Computed values

| crystal | case | functional | remark | per-bond log10 TST rate (rate in s⁻¹) for 1 M etchant at T = 80 °C |
|---|---|---|---|---|
| F⁻-induced Si–N bond scission in Si(NHSiH3)(NH2)2-NHSiH3 (a cluster representing silicon nitride) in water | 3 further explicit waters, etchant at 1 mol/L, associative path | r²SCAN-D4/SMD//B3LYP-D4 | this method missed its lab check; the change with temperature is unreliable; ωB97M-V's Si-N barriers are far below those from measured etch rates | 0.3 |